Calculated properties

arsenic-doped R3m InGaZnO4 with a dopant concentration of 1.4×10²¹ cm⁻³ (11.1% of the zinc sites) (crystal with Ga and Zn in separate layers, periodic array of neutral dopants, at the undoped r2SCAN lattice, site symmetry 1, no spin-orbit coupling) was studied in r2SCAN meta-GGA (remark: the same calculation in HSE06 missed its lab check; another form is close in energy, and other methods may prefer it), where its rise of the absorption edge (undoped host with as many electrons in rigid bands) equals 1.350 eV, its optical effective mass (undoped host with as many electrons in rigid bands) equals 0.467 m_e and its unscreened plasma energy (undoped host with as many electrons in rigid bands) equals 2.01 eV. Within harmonic transition-state theory on r2SCAN+rVV10//rev-vdW-DF2, N2H4* → NH2NH* + H* on Mo(321) already carrying 6.3 × 10¹⁴ Br adatoms/cm² (1.11 nm² cell) (remark: the same calculation in rev-vdW-DF2 missed its lab check on clean surfaces' barriers; the barrier may be too high, as the path starts above the reactants' lowest state; any barrier to entering the layer is left out) is found to have a log10 of the reaction probability per collision from the gas (300 °C, if the layer doesn't block it) of 0.0. Within RPBE on r2SCAN geometries, Ti migration by the vacancy mechanism in AuAl2 (Fm-3m) (on Al's site, paired with a vacancy of Al) (remark: not checked against measurements) is found to have a solute-vacancy binding energy (positive if they attract) of 0.04 eV. Ge on Zr's site next to Si on Zr's site in monoclinic ZrO2 (P21/c) (charge -2) was studied in r2SCAN meta-GGA (remark: such values missed their lab check), where its initial-state O 1s binding-energy shift from the perfect crystal (one atom 0.5 Å from the defect's centre) equals -0.36 eV, its initial-state O 1s binding-energy shift from the perfect crystal (one atom 2.5 Å from the defect's centre) equals -0.15 eV, its initial-state O 1s binding-energy shift from the perfect crystal (one atom 2.7 Å from the defect's centre) equals 0.23 eV, its initial-state O 1s binding-energy shift from the perfect crystal (one atom 2.8 Å from the defect's centre, the lower in value of 2 sorts there) equals -0.89 eV, its initial-state O 1s binding-energy shift from the perfect crystal (one atom 2.8 Å from the defect's centre, the higher in value of 2 sorts there) equals -0.13 eV and its initial-state O 1s binding-energy shift from the perfect crystal (one atom 2.9 Å from the defect's centre) equals 0.16 eV. Within optB88-vdW//rev-vdW-DF2, W(CH3)6 adsorbed on (112)-oriented, Si-terminated tetragonal WSi2 after prior adsorption of 6.4 Cl atoms/nm² (1.24 nm² cell) (remark: the layer has a lower arrangement that the search missed; may include a further rebuilding of the surface; a rough estimate, and no saddle; the path's top lies elsewhere) is found to have an energy to press the molecule through the layer, relative to the gas of 1.86 eV. Within ωB97M-V//ωB97X-D3(BJ), the gas-phase formation of WClI4 and HCl from WCl2I3 and HI by protonolysis (remark: this method missed its lab check on activation energies; strong spin-orbit coupling is left out) is found to have an activation enthalpy at 298 K (from separated reactants, doublet path) of 32.9 kJ/mol. A Si atom (bonded to 3 Si at 2.30 to 2.33 Å; 2.6 Å from the defect's centre; 4.6 Å into the Si0.75Ge0.25 from the Si0.75Ge0.25/SiO2 interface at the channel's upper face) at C on Si's site with added H (charge -1; 3.0 Å into the Si0.75Ge0.25 from the Si0.75Ge0.25/SiO2 interface at the channel's upper face) in a stack of HfO2/SiO2 on Si0.75Ge0.25(001) pseudomorphically strained to Si was studied in HSE06 hybrid DFT (remark: one small model of the interface; the alloy is an ordered stand-in), where its intrinsic-atomic-orbital (IAO) charge of Si (ground state) equals -0.32 e. Within HSE06 hybrid DFT, Mo at an interstitial site (Mo(i)) in CdMg3Te4 (P-43m) (an ordered alloy) is found to have a distance from the Mo atom to its nearest neighbour, Te (charge +3) of 2.96 Å, a distance from the Mo atom to its nearest neighbour, Te (charge +2) of 2.96 Å, a distance from the Mo atom to its nearest neighbour, Te (charge +1) of 2.85 Å and a distance from the Mo atom to its nearest neighbour, Cd (charge 0) of 2.71 Å. monoclinic (P21/c) ZrO2 with Sn on 6.25% of the cation sites (clamped to the polar phase's (001) plane at +2% biaxial strain, in its own lowest orientation, one quasi-random Zr30Sn2O64 cell) was studied in HSE06 on r2SCAN+rVV10 geometries (remark: not checked against measurements), where its calculated band gap (counting any defect levels) equals 5.1 eV. Within r2SCAN meta-GGA, Ti diffusing by the vacancy mechanism in molybdenum phosphide (P-6m2) (on Mo's site, paired with a vacancy of Mo) (remark: a structure wasn't relaxed in its final electronic state) is found to have a Bader charge of Ti (in the lowest state) of 1.42 e, a magnetic moment of Ti (in the lowest state) of 0 μB, a relaxation volume (in the lowest state) of -1.5 Å³, a shortest Ti-P distance (in the lowest state) of 2.46 Å and a shortest Ti-Mo distance (in the lowest state) of 3.18 Å. Within HSE06 hybrid DFT, an As vacancy near the interface of pseudomorphic Al0.25Ga0.75As on GaAs(001) (5.0 Å into the Al0.25Ga0.75As from interface 1, at a site bonded to 1 Al + 3 Ga) (remark: one site in one model; a metastable level; includes a wider rearrangement of the stack; this method missed its lab check; includes rebonding) is found to have a vertical level above valence band of GaAs (charge 0 to -1) of 1.01 eV, a relaxation energy after the vertical transition (charge 0 to -1) of 0.39 eV, a vertical level above valence band of GaAs (charge -1 to 0) of 0.09 eV, a relaxation energy after the vertical transition (charge -1 to 0) of 0.52 eV and a mass-weighted displacement ΔQ between the charge states (0/-1) of 11.7 amu^½ Å. Within r2SCAN+rVV10, the reaction C2H5* → C2H5(g) (desorption of a radical) at a surface Al atom on otherwise clean AlSb(110) (a neighbouring Sb bears nothing, 1.61 nm² cell) is found to have a length of the Al-C bond before it breaks of 1.97 Å. Within HSE06 hybrid DFT, Sc on Hf's site in HfO2 (Pca21) (charge +1, spin 1, about C1 symmetry, nucleus: Hf with 7 O at 2.09 to 2.22 Å, 2.14 Å from the atom with the most spin) (remark: a lower, rearranged state exists; the electron may be partly the host's own; the isotropic part lacks core polarization) is found to have an isotropic ¹⁷⁷Hf hyperfine coupling a of -10.5 MHz and an axial ¹⁷⁷Hf hyperfine coupling b (A∥ = a + 2b) of -0.41 MHz. Mg on Si's site next to interstitial H in beta-Si3N4 (P63/m) (in its lowest form at each charge) was studied in DD-r2SCAN (remark: the supercell may bias an open shell's anisotropy; not checked against measurements), where its lowest principal value of the elastic dipole (positive if it expands the crystal) (charge 0) equals 13.3 eV, its middle principal value of the elastic dipole (positive if it expands the crystal) (charge 0) equals 16.2 eV and its highest principal value of the elastic dipole (positive if it expands the crystal) (charge 0) equals 23.9 eV. An O atom (neighbours In at 2.11 Å (which has 5 O), In at 2.14 Å (5 O), In at 2.16 Å (6 O), Zn at 2.39 Å (5 O)) in amorphous In-Zn oxide (In:Zn = 2:1) (defect-free, quenched sample 7, 1 eV broadening, energy scale calibrated to ZnO's measured peak) was studied in LAK with a full core hole on r2SCAN geometries (remark: not checked against measurements; a learned potential made the glass), where its peak cross-section of the O K-edge absorption (1st of 3 peaks) equals 0.88 Mb, its peak cross-section of the O K-edge absorption (2nd of 3 peaks) equals 0.84 Mb and its peak cross-section of the O K-edge absorption (3rd of 3 peaks) equals 0.72 Mb. Within r2SCAN meta-GGA, C bound to the Ta vacancy in tantalum disilicide (P6_222) (C next to 4 Si, including the vacancy's formation, C taken from CH4 with release of H2, removed Ta referred to the pure element) (remark: not checked against measurements) is found to have a solution energy (without zero-point energy) of 7.15 eV and a solution energy (with zero-point energy) of 6.58 eV. Pt diffusion along the coincidence interface between Rh (111) and the O-terminated (0001) face of α-quartz SiO2 (matched at 13:4 surface cells, rotated by 13.9°, SiO2 strained by -1.5% and -1.5%) was studied in r2SCAN meta-GGA (remark: this method missed its lab check; an idealized interface), where its energy of the substitutional Pt above the most stable state of Pt there equals 0.00 eV, its energy of the pair of substitutional Pt and a vacancy on Rh sites above the most stable state of Pt there equals 0.35 eV and its energy of the Pt interstitial or interstitialcy above the most stable state of Pt there equals 0.76 eV. the reaction Al(CH3)3Br* → Al(CH3)2Br* + CH3* on Al-terminated D0₂₃-ZrAl3(110) was studied in optB88-vdW//rev-vdW-DF2 (remark: the same calculation in rev-vdW-DF2 missed its lab check; further bonds break past the saddle), where its activation barrier from the adsorbed reactant equals 0.34 eV. Within a mean-field microkinetic model on rev-vdW-DF2 (worse than guessing on published processes), thermal ALD of NiAl on Al/Ni-terminated NiAl(110) from Ni(dmap)2, then Al(CH3CH(CH2)CH3)3 (doses: 10 Pa for 2 s then 100 Pa for 10 s, with 5 s purges, dmap: 1-dimethylamino-2-propoxide) (remark: this model missed its lab check; growth from the precursor alone may be false; the model has no sink for the precursor's carbon, so any that stays limits growth; no growth of NiAl, with solid C favoured; that may be false, as this functional puts deposition too far uphill) is found to have a net Al growth per cycle (100 °C) of 0.00 atoms/nm² and a net Ni growth per cycle (100 °C) of 0.027 atoms/nm². Dissolved Re in Nb4N3 (I4/mmm) (rich limits set by the pure elements or spontaneous vacancies, ignoring other compounds) was studied in optB86b-vdW on r2SCAN geometries (remark: not checked against measurements; this route is in doubt), where its equilibrium activation energy of diffusion as an interstitial, from its most stable site (Nb-rich) equals 7.62 eV and its equilibrium activation energy of diffusion as an interstitial, from its most stable site (N-rich) equals 9.63 eV. a bilayer of GaSe-type GaInS2 (S-Ga-In-S from the bottom) on PtSe2 in AbC BaaB stacking (sites lettered from the bottom, anions in capitals, strained to a common lattice) was studied in r2SCAN+rVV10 (remark: not checked against measurements), where its energy relative to AbC AccA stacking equals -2.48 meV per unit cell, its interlayer spacing between the facing atomic planes equals 3.106 Å, its electrostatic potential step (vacuum above minus below) equals -358.5 mV, its interlayer shear mode of rigid layers equals 15.4 cm-1, its interlayer breathing mode of rigid layers equals 26.1 cm-1 and its electron transfer from the lower layer to the upper equals -1.29 ×10¹² cm⁻². O interstitial near the amorphous Al2O3/amorphous InGaZnO4 interface (1.5 Å into the amorphous InGaZnO4 from interface 2, bonded to 1 In + 2 O at charge +2, bonded to 1 Al + 1 Ga + 1 In + 1 Zn at charge -2) was studied in HSE06 hybrid DFT (remark: one site in one model; this method missed its lab check), where its isotropic O-17 hyperfine coupling of the atom with the most spin (charge state +1) equals -51.5 MHz. a lone C ad-atom on V(110) was studied in DFT (PBEsol) (remark: not checked against measurements), where its adsorption energy from the free atom (negative if bound) equals -9.190 eV. Within HSE06 on r2SCAN+rVV10 geometries, wurtzite-type Al0.75Sc0.25N with magnesium substituted on 8.33% and silicon on 8.33% of the cation sites (stress-free, one quasi-random Al28Sc12Si4Mg4N48 cell, uniform polarization reversal through the layered hexagonal structure) (remark: not checked against measurements) is found to have a switching barrier of 127.1 meV per formula unit.